First-principles data

Calculations on a Bi_Zr center in B1 ZrC (1 out of 16) with PET-OMat-S (machine-learned potential) yield a substitution energy of 7.17 eV.